{"formula": "NbNiCuAl", "sg": "F-43m", "case": "(110) surface, 10.6 Å film", "xc": "HSE12", "remark": "doubtful: it includes the strain energy of another functional's geometry", "surface energy [J m⁻²]": 1.96}
{"formula": "ordered GaAs0.4Sb0.6(100) slab", "sg": "I-4m2, No. 119", "case": "4.2 Å film", "xc": "DFT-r2SCAN", "surface energy [J m⁻²]": 0.48}
{"formula": "BaMgIn3", "sg": "I-4m2", "case": "(100) surface, 4.8 Å film", "xc": "DFT-PBEsol", "surface energy [J m⁻²]": 0.72}
{"formula": "RhZnLa2O6(010) slab", "sg": "P21/c, No. 14", "case": "11.3 Å film", "xc": "DFT-PBEsol", "surface energy [J m⁻²]": 1.26}